DFT results

- Mn2Ni2SbAs in I-42d: r²SCAN D_calc 7.39 g/cm³, cohesive energy (E_coh) 3.91 eV atom⁻¹, DOS at EF 0.31 per eV per atom
- LaBiZnO4 in Pc: r2SCAN+rVV10 D_calc 7.72 g/cm³, energy relative to the most stable decomposition products 95 meV/atom, cohesive energy (E_coh) 5.06 eV atom⁻¹
- Cs3AgO in Pm-3m: r²SCAN shear modulus 8 GPa, Young's modulus 20 GPa
- Mg2Pd3Ti2O12 in P2/m: r2SCAN+U shear modulus 39 GPa, Young's modulus 99 GPa
- TeS7 in P212121: r2SCAN+rVV10 shear modulus 5 GPa, Young's modulus 13 GPa
- V4BS8 in F-43m: r²SCAN enthalpy of formation -1.01 eV atom⁻¹
- Zn3N2 (zinc nitride) in P63/mmc: r²SCAN volume 11.6 Å³/atom
- CuMn2S3 in Ibam: r²SCAN volume 20.5 Å³/atom